Q: What does rev-vdW-DF2 give for the band of the antisymmetric N-H stretch of NH2 bonded to Si (one mode per cell) at the reacting site after the step Ru(chd)(CO)3 → Ru(chd)(CO)2* + CO (chd = 1,3-cyclohexadiene) on β-Si$_3$N$_4$(0001) surface terminated with 6.0 NH$_2$ and 6.0 NH per nm² (slab model with a cell area of 1.5 nm²) (remark: such values missed their lab check in r2SCAN+rVV10; the product may have lower forms)?
A: The harmonic frequency ω is 3455 cm^-1.